Simulation summary

compound, space group, case, theory, remark, principal ¹⁸¹Ta hyperfine value (smallest in size) [MHz], principal ¹⁸¹Ta hyperfine value (middle in size) [MHz], principal ¹⁸¹Ta hyperfine value (largest in size) [MHz]
HfO2, Pca21, "La on Hf's site next to Ta on Hf's site, charge +1, spin 1/2, about C1 symmetry, nucleus: Ta with 7 O at 1.93 to 2.24 Å, part of the defect, 5.1 Å from the atom with the most spin", HSE06 hybrid DFT, "transition-metal guests' couplings missed their lab check; a lower, rearranged state exists; the PAW potential made test molecules' isotropic parts too large; the electron may be partly the host's own; the isotropic part lacks core polarization; in a test radical the isotropic part was over 25% off the all-electron value", -0.79, -1.16, -1.24